Calculations on CrGeHf (space group Pnma) with r2SCAN meta-GGA yield a Neel temperature of 1000 K, a maximum magnon velocity v_max of 98 km/s and a min. magnon speed of 79 km/s.
Calculations on In4Ti2Y (space group I4/mmm) with r2SCAN meta-GGA (remark: With all its spins parallel, the crystal lies 16 meV per spin above this order in r2SCAN, which is far more than in the model. So its spins don't follow the model, and none of these values can be relied on) yield a Neel temperature of 150 K, a T_ord (mean field) of 329 K, a magnon bandwidth of 264 meV and a maximum magnon velocity v_max of 17 km/s.